Calculated properties

With r²SCAN+rVV10, we obtain for ordered MnTe₀.₅Se₁.₅ (space group No. 164) a resistivity × MFP, worst axis of 40.6 ×10⁻¹⁶ Ω m² and a spin polarization P of the electric current of 65 %. Calculations on tantalum molybdenum carbide (Ta₄MoC₄) (space group No. 87) with DFT-r2SCAN yield a resistivity × MFP, worst axis of 27.5 ×10⁻¹⁶ Ω m². With DFT-r2SCAN, we obtain for NbVNi14 (space group P4/mmm) a resistivity × MFP, worst axis of 24.8 ×10⁻¹⁶ Ω m² and a spin polarization P of the electric current of 17 %. With DFT-r2SCAN, we obtain for Au₄SiSb (space group No. 2) a resistivity × MFP, worst axis of 30.7 ×10⁻¹⁶ Ω m². With DFT-r2SCAN, we obtain for V₄Mo₃Pd intermetallic (space group No. 123) a resistivity × MFP, worst axis of 14.9 ×10⁻¹⁶ Ω m². Calculations on barium strontium copper phosphide (BaSrCu₂P₂) (space group No. 164) with DFT-r2SCAN yield a resistivity × MFP, worst axis of 278 ×10⁻¹⁶ Ω m². Calculations on lanthanum cobalt copper germanide (La₂Co₃CuGe₄) (space group No. 115) with DFT-r2SCAN yield a resistivity × MFP, worst axis of 30.5 ×10⁻¹⁶ Ω m². Calculations on Sc4As3P (space group Cmmm) with DFT-r2SCAN yield a resistivity × MFP, worst axis of 61.0 ×10⁻¹⁶ Ω m². With DFT-r2SCAN, we obtain for Hf₄In₅Ga₂ intermetallic (space group No. 10) a resistivity × MFP, worst axis of 59.1 ×10⁻¹⁶ Ω m². With DFT-r2SCAN, we obtain for Y₁₀Ge₃Bi₃ (space group No. 189) a resistivity × MFP, worst axis of 32.3 ×10⁻¹⁶ Ω m². With DFT-r2SCAN, we obtain for Ca2Ag4In5 (space group Immm) a resistivity × MFP, worst axis of 19.1 ×10⁻¹⁶ Ω m². With DFT-r2SCAN, we obtain for yttrium platinum indium silicide (Y₂Pt₄In₃Si) (space group No. 115) a resistivity × MFP, worst axis of 62.8 ×10⁻¹⁶ Ω m². Calculations on scandium platinum silicide (ScPtSi₃) (space group No. 65) with DFT-r2SCAN yield a resistivity × MFP, worst axis of 51.6 ×10⁻¹⁶ Ω m². Calculations on CaIrZn₃ intermetallic (space group No. 129) with DFT-r2SCAN yield a resistivity × MFP, worst axis of 20.1 ×10⁻¹⁶ Ω m². Calculations on SrScZn₂ intermetallic (space group No. 123) with DFT-r2SCAN yield a resistivity × MFP, worst axis of 60.5 ×10⁻¹⁶ Ω m². With DFT-r2SCAN, we obtain for Y2AgZn7 (space group P-4m2) a resistivity × MFP, worst axis of 13.2 ×10⁻¹⁶ Ω m². Calculations on In14BiSb (space group Amm2) with DFT-r2SCAN yield a resistivity × MFP, worst axis of 18.2 ×10⁻¹⁶ Ω m². With DFT-r2SCAN, we obtain for Sc4RuIr2Sn (space group R-3m) a resistivity × MFP, worst axis of 22.8 ×10⁻¹⁶ Ω m². Calculations on EuRh3Ge7 (space group R-3c) with DFT-r2SCAN yield a resistivity × MFP, worst axis of 64.0 ×10⁻¹⁶ Ω m². Calculations on Pd₈CuBi₂ intermetallic (space group No. 12) with DFT-r2SCAN yield a resistivity × MFP, worst axis of 16.1 ×10⁻¹⁶ Ω m². Calculations on Zr7P4 (space group C2/m) with DFT-r2SCAN yield a resistivity × MFP, worst axis of 42.7 ×10⁻¹⁶ Ω m². Calculations on Nb2NiPd (space group P4/mmm) with DFT-r2SCAN yield a resistivity × MFP, worst axis of 7.71 ×10⁻¹⁶ Ω m². Calculations on TiNi₃ intermetallic (space group No. 194) with DFT-r2SCAN yield a resistivity × MFP, worst axis of 55.3 ×10⁻¹⁶ Ω m². With DFT-r2SCAN, we obtain for Sc2Ni2In (space group P4/mbm) a resistivity × MFP, worst axis of 25.4 ×10⁻¹⁶ Ω m².